{"formula": "pristine (0001) facet of hexagonal-phase La2O3", "case": "N atom (bonded to 2 C and Hf, and to La of the surface; one of 3 alike) of intact adsorbed HfCp(NMe2)3, coverage 0.83 per nm²", "xc": "r2SCAN+rVV10", "smallest bond length d(N–C) [angstrom]": 1.45, "largest bonded N–C distance [angstrom]": 1.46, "N–Hf bond length [angstrom]": 2.17, "nitrogen–lanthanum bond distance to the surface [angstrom]": 2.76, "vertical position with respect to the top non-H surface atom prior to adsorption [angstrom]": 2.2}